{"compound": "cerium lanthanum hydride (CeLaH4)", "space_group": "R-3m", "method": "GGA-PBEsol", "remark": "doubtful", "mean density of states in a window of roughly ±0.4 eV centred on EF [states/eV per atom]": 1.138, "spin polarization P close to the Fermi level [%]": 59.00}
{"compound": "magnesium zinc oxide (MgZn3O4)", "space_group": "P3m1", "system": "neutral missing Mg atom (V_Mg) (site 2 of 2), supercell of 48 atoms", "method": "GGA-PBEsol", "remark": "doubtful: the moment doesn't fit the electron count, so bands are partly filled on this k-mesh", "total spin moment per cell [Bohr magnetons]": 1.753, "maximum spin magnetic moment on a single atom [Bohr magnetons]": 0.280}